Simulation summary

Task: estimate the HSE06 result for N_B in c-BN (charge -1, spin 1/2, about Cs symmetry, nucleus: B with 4 N at 1.51 to 1.59 Å, 1.51 Å from the atom with the most spin).
Answer: CQ(¹¹B) -0.83 MHz, quadrupole asymmetry parameter 0.14, site spin magnetisation (Voronoi-cell integration) -0.004 electrons, s-orbital spin population in the atom's PAW sphere -0.001 electrons and local p-channel spin population (PAW-sphere projection) -0.006 electrons